Simulation summary

## GaAlP2 (P3m1)
DFT (PBEsol) results
elastic stiffness constant C33: 180.8 GPa
elastic stiffness constant C44: 38.48 GPa

## Cd3STe2 (I-4m2, No. 119)
DFT (PBE) results
elastic stiffness constant C33: 49.99 GPa
elastic stiffness constant C44: 18.85 GPa
ν_H: 0.344
polycrystalline longitudinal sound velocity: 3.336 km/s
transverse wave speed c_T in a polycrystalline solid: 1.627 km/s
elastic-constant Debye temperature T_D: 170.4 K